[HSE06 (relaxed in HSE06)] one N atom replacing one O atom in amorphous Ga-Zn oxide (Ga:Zn atomic ratio 2:1), O site, d(Ga–O) = 1.84, 1.86, 1.89 Å in the defect-free cell (remark: a learned potential made the glass; not checked against measurements, and a related check on crystals missed; one site in one model): donor level (0/+1) below E_c = 1.50 eV, acceptor level (-1/0) below E_c = 1.14 eV, transition level (-1/+1) above E_v = 1.58 eV, donor level (0/+1) above E_v = 1.40 eV, acceptor level (-1/0) above E_v = 1.76 eV
[HSE06 ΔSCF on r²SCAN+rVV10 geometries] amorphous SiO2 surface at a coverage of 4.1 OH per nm², Zr atom (bonded to 4 N, and to 2 O of the surface) of intact adsorbed Zr(NMe2)4, adsorbed at an areal density of 0.69/nm² (remark: not checked against measurements; one small patch, and a learned potential made the glass; the surface is metastable, as it has a lower form; at best metastable, as a reacted form is lower; less sure for a transition metal in a compound): core-level Zr 3d5/2 binding-energy shift (relative to Zr bonded to 4 N in gaseous Zr(NMe2)4) = 0.54 eV
[rev-vdW-DF2] atomic Pt adlayer on platinum (111), periodic surface cell of 1.29 square nanometres (remark: not checked against measurements): ΔE_f per adsorbate at 0.8 nm^-2 vs. Pt(s), mean = 1.16 eV, ΔE_f per adsorbate at 14.8 nm^-2 vs. Pt(s), mean = 0.03 eV, ΔE_f per adsorbate at 16.3 nm^-2 vs. Pt(s), mean = 0.02 eV
[DFT (r2SCAN)] an O vacancy in a stack of amorphous Al2O3 between W(110) electrodes with 6.2 more O per nm², 1.4 Å from the electrode's outer plane at interface 2, at a site bonded to 1 Al + 3 W, 8.8×10¹³ per cm² (remark: one site in one model; only its sign was checked against measurements): Δφ_bn (positive if EWF rises) = -0.03 eV
[DD-r²SCAN] β-trisilicon tetranitride in P6_3/m, defect pair of silicon-site phosphorus and silicon-site carbon, most stable geometry for each charge state (remark: not checked against measurements): min eig(P_ij), elastic dipole tensor, q = +1, E_F − E_VBM = 0 (positive for expansion) = -26.2 eV, second-largest principal value of the elastic dipole tensor P_ij at q = +1 with the Fermi level at the valence band edge (positive sign for expansion) = -14.9 eV, largest principal elastic dipole component, q = +1, Fermi level referenced to and set at the VBM (positive sign for lattice dilation) = 0.2 eV
[PBE0-D3(BJ)/SMD//B3LYP-D4 with 12 explicit outer waters] the aqueous equilibrium [Cu(H2O)4]⁺ + C3H4N2 ⇌ [Cu(C3H4N2)(H2O)3]⁺ + H2O, ligand, in any protonation state: pyrazole (remark: the same calculation in ωB97M-V/SMD missed its lab check; the method's mean absolute error on like measurements is 2.2 log units): lg K for complex formation at 25 °C = 7.9
[ωB97M-V//ωB97X-D3(BJ)] gas-phase reaction TaOCl2⁻ → TaCl2 + O⁻ (remark: not checked against measurements; a ground state's spin is unsure): dissociation energy at 0 K = 8.52 eV
[transition-state theory on optB88-vdW//r²SCAN+rVV10 (no better than guessing on published processes)] clean TiN(100) vs. amorphous Si3N4 (4.3 NH2/nm², 4.3 NH/nm²), initial uptake of (2,4-dimethylpentadienyl)(ethylcyclopentadienyl)ruthenium after the inhibitor acetic acid (100 Pa; a full layer wherever it stays), precursor gas at 10 Pa (remark: r2SCAN+rVV10 missed its lab check on sticking probabilities; first steps on ideal surfaces, not a film's selectivity; one patch of a glass that a learned potential made; the slab has a lower form; this approach missed its lab check on selectivity; uptake on Si3N4 is rough; uptake on TiN(100) may be too low): log10 of the uptake rate ratio, TiN(100) versus Si3N4, 150 °C = -38.1, log10 of the uptake rate ratio, TiN(100) versus Si3N4, 250 °C = -30.9, log10 of the uptake rate ratio, TiN(100) versus Si3N4, 350 °C = -26.1
[PBEsol + Landauer transport] C40 VSi2(0001) homojunction at an interfacial F coverage of 7 atoms nm⁻², layers listed bottom to top, close-packed directions aligned (remark: the same calculation in r2SCAN missed its lab check on sharp joins of pure metals; an idealized interface; its magnetic state is unsure; a lower structure may exist): specific resistance = 5.38 fΩ m², electron reflection coefficient R (mean) = 70.2 %, G/A (Landauer) = 0.1305 ×10¹⁵ S/m²
[HSE06 on r²SCAN geometries] amorphous InGaZnO4, O atom (bonded to 2 In, 1 Ga and 1 Zn; 2.58 Å from the defect) at an O vacancy (charge +2; the missing O was bonded to 1 In, 2 Ga and 1 Zn; nearest metals Ga at 2.3 Å, In at 2.4 Å, Ga at 2.5 Å, Ga at 2.8 Å and Zn at 2.9 Å) (remark: such values missed their lab check; a learned potential made the glass): ¹⁷O QCC (C_Q) = 5.21 MHz
[r²SCAN+rVV10 on rev-vdW-DF2 geometries] clean Cu(111), ordered monolayer of the amine C6H7N (R-NH2 → RNH2*, R = phenyl), 2-molecule cell, 5.21 molecules/nm² (remark: not checked against measurements): bare-surface work function Φ_0 = 4.95 eV
[hybrid DFT (HSE06)] wurtzite GaN with 25% Sr and 25% Hf on the cation sublattice, zero external stress, random alloy modelled by one Ga24Sr12Hf12N48 SQS, no domain walls (remark: not checked against measurements): C11 = 194 GPa, C12 = 113 GPa, C13 = 94 GPa, C33 = 165 GPa, C44 = 58 GPa
[DFT-PBEsol] pseudomorphic Nb/Ir(100) (remark: the same calculation in r2SCAN+rVV10 missed its lab check on wetting; the program warned about an electronic state): first-layer binding energy per atom with respect to isolated gas-phase atoms (positive if bound) = 8.27 eV
[r²SCAN+rVV10//rev-vdW-DF2] atomic chlorine adsorbed on molybdenum (110) with chlorine preadsorbed at 7.1 atoms/nm², periodic surface cell of 1.12 square nanometres (remark: the same calculation in rev-vdW-DF2 missed its lab check on clean surfaces; the layer rearranges into a higher form than its reference, and a lower one may exist): adsorption energy E_ads (negative = bound) = -3.82 eV, change in E_ads with respect to the pristine surface (positive = less strongly bound) = 0.75 eV
[HSE06 (partly with r²SCAN force constants) + T-matrix and Boltzmann transport] zincblende gallium(III) antimonide in F-43m, gallium-site aluminum, charge state q = 0 (remark: the same calculation in r2SCAN missed its lab check): critical defect density n_c for a 10% loss of lattice thermal conductivity (LTC) at 300 K = 9.6e+19 cm⁻³
[RPA@PBEsol//r²SCAN+rVV10] EtOH adsorbed on hydroxylated monoclinic HfO2(-111), with 2.3 terminal OH and 2.3 bridging OH per nm², adsorbed without dissociation, 0.76/nm² (remark: not checked against measurements): adsorption energy (negative if bound) = -1.34 eV
[optB88-vdW//rev-vdW-DF2] elementary step SiO* → O* + Si* on the Si-terminated NbSi2(10-12) slab (remark: not checked against measurements; the surface itself rearranges): ΔE_r (each adsorbed species calculated separately) = -0.44 eV
[r²SCAN+rVV10] clean (100) surface of TiN, reaction [C2H3O2]* + MoF6 → F* + [C2H3O2]MoF5* at a full inhibitor layer of acetic acid (bound by AcOH → C2H3O2* + ½ H2; 5.6 per nm²), 1.78 nm² periodic slab model (remark: not checked against measurements; from a constrained structure, not a true saddle): TS energy relative to separated reactants = -1.25 eV
[B3LYP-D4/C-PCM with no outer waters] [MoO2(C2H4NO2)(OH)(H2O)] in water, distorted octahedral, singlet, ligand bound by 1 O on N and 1 carbonyl O, protonated at amide N; ligand, in any protonation state: acetohydroxamate: bond length from Mo to the ligand's O on N = 2.035 Å, bond length from Mo to the ligand's carbonyl O = 2.209 Å, Mo–oxo bond length = 1.708 Å, Mo–OH bond length = 1.907 Å, Mo–O_w bond distance = 2.454 Å
[r²SCAN-D4//ωB97X-D3(BJ)] gaseous SiClI, name: chloroiodosilylene (remark: not checked against measurements): vertical first electron affinity = 1.36 eV, adiabatic electron affinity EA_ad = 1.66 eV, VDE (anion) = 1.76 eV
[r²SCAN+rVV10] a free-standing (001) film of 2 cation layers cut from polar orthorhombic (Pca21) Hf0.5Zr0.5O2, polar axis c, Hf and Zr in alternate planes, with 2 H2O taken up on each face and 1 × (H⁺ taken off on the positive face and H⁺ added on the negative face) per 26 Å² cell (remark: not checked against measurements): average net cation charge from Bader analysis in cation layer 1, counted from the face with positive bound charge = 2.68 e, average net cation charge from Bader analysis in cation layer 2, counted from the face with positive bound charge = 2.68 e
[RPBE] pseudomorphic Ni/Ag(111) (remark: the same calculation in r2SCAN+rVV10 missed its lab check on wetting): energy per atom to add ML 1, referenced to strain-free bulk metal (negative if wetting) = 1.12 eV, per-atom energy of added monolayer 2 with the unstrained bulk metal as zero = 0.29 eV, per-atom energy of added monolayer 3 with the unstrained bulk metal as zero = 0.47 eV, energy per unit area to cover the bare substrate with one monolayer taken from the bulk metal = 2.33 J m-2, first-layer binding energy per atom with respect to isolated gas-phase atoms (positive if bound) = 3.01 eV, energy per atom to bury the first monolayer beneath the top substrate layer = -0.43 eV
[r²SCAN-D4/SMD//B3LYP-D4] H3PO4-promoted Si–O bond cleavage by water in the hafnium silicate cluster Si(OH)3-OHf(OH)3 in aqueous solution, extra explicit waters: 3, etchant: 1 M, mechanism: associative (remark: this method missed its lab check; includes the metal's uptake of water; the metal may hold too few waters; forms with a further bridge, which can be much lower, were left out): ΔG of the reactant complex vs. separated reactants (25 °C) = -81.2 kJ/mol, first transition-state free energy with respect to infinitely separated reactants (silicon–oxygen bond formation and hydrogen transfer, 25 °C) = -0.4 kJ/mol, ΔG(INT1, adduct) at 25 °C relative to separated reactants = -10.2 kJ/mol, Gibbs free energy change from the isolated reactants to the second transition state (hydrogen transfer) at 25 °C = -6.6 kJ/mol, relative Gibbs energy of the adduct INT2 (25 °C, separated reactants as zero) = 2.9 kJ/mol, Gibbs free energy of the product complex relative to the separated reactants at 25 °C = -73.6 kJ/mol
[hybrid DFT (HSE06)] diamond cubic elemental silicon in Fd-3m, divacancy, total spin moment of 0 μB in the 0 charge state and 1 μB in the -1 charge state (remark: may be a broken-symmetry spin state; the spin is unsure; such energies were too low in their lab check): E_em for electron capture at q = 0 (vertical, if radiative) = 0.15 eV, vertical optical transition energy for electron ionization at q = -1 = 0.57 eV, vertical emission energy for recombination of a valence band hole with the defect in charge state -1 = 0.56 eV, vertical hole photoionization energy of the defect in charge state 0 = 0.99 eV
[DFT (r2SCAN)] Σ29 (520)[001] symmetric tilt grain boundary in CsCl-type NiAl: d_min(Al-Al) = 2.54 Å, closest Al-Ni approach = 2.35 Å, d_min(Ni-Ni) = 2.36 Å
[rev-vdW-DF2] decomposition of adsorbed CH3NCH2 to adsorbed CH3NCH and adsorbed H on the nitrogen-terminated (10-11) face of ε-TaN (remark: not checked against measurements): ΔE_r (each adsorbed species calculated separately) = -0.72 eV
[DFT (r2SCAN)] near-interface V_N, Si3N4 on the polar faces of Al0.25Ga0.75N, Al0.25Ga0.75N(000-1)/a-Si3N4, N face, interface 2, 4.0 Å into a-Si3N4, site coordinated by 3 Si (remark: one site in one model; not converged with the cell's size; the same calculation in HSE06 missed its lab check): effective Hubbard correlation energy U of the defect at charge +2 = -0.91 eV
[LAK on r²SCAN geometries] amorphous In-Ga-Zn oxide (In:Ga:Zn = 2:2:1), O atom (bonded to 1 In, 1 Ga and 1 Zn at 1.86 to 2.11 Å), defect-free, quenched sample 2 (remark: such values missed their lab check; a learned potential made the glass): ¹⁷O QCC (C_Q) = 4.56 MHz
[HSE06 (partly with r²SCAN force constants) + T-matrix and Boltzmann transport] 3C-SiC in F-43m, Pd on Si's site, charge +2, no free-carrier scattering, 1e20 defects/cm³ (remark: the same calculation in r2SCAN missed its lab check on dopants that give free carriers; the defect's scattering is probably a little low; from a small supercell, whose images affect the defect strongly): average rate of phonon scattering by defects at 2 THz = 0.96 ns⁻¹, average rate of phonon scattering by defects at 3 THz = 12 ns⁻¹, average rate of phonon scattering by defects at 4 THz = 370 ns⁻¹, average rate of phonon scattering by defects at 6 THz = 77 ns⁻¹, average rate of phonon scattering by defects at 8 THz = 78 ns⁻¹, average rate of phonon scattering by defects at 12 THz = 93 ns⁻¹
[DFT (LDA)] O-deficient, Al-doped monoclinic Hf0.5Zr0.5O2 (P21/c), 6.25% of cation sites holding Al and 1.56% of O sites empty for charge neutrality, epitaxial constraint: polar phase (111), biaxial strain +2%, orientation of lowest energy for this phase, 1 SQS, Hf15Zr15Al2O63 (remark: not checked against measurements): pseudocubic short-axis length = 4.899 Å, median of the three pseudocubic lattice parameters = 5.050 Å, longest pseudocubic lattice parameter = 5.241 Å
[LAK on r²SCAN geometries] amorphous In-Ga-Zn-O (In:Ga:Zn = 5:1:6), Ga atom (bonded to 5 O at 1.84 to 2.12 Å), pristine structure from quench run 1 (remark: such values missed their lab check; a learned potential made the glass): ⁷¹Ga quadrupolar coupling constant C_Q = -22.6 MHz
[CCSD(T)//ωB97X-D3(BJ)] the gas-phase ion-pair formation e⁻ + nPrOH → nPr⁺ (rearranged) + OH⁻ + e⁻, parent molecule: 1-propanol (remark: not checked against measurements): 0 K thermochemical threshold energy = 9.47 eV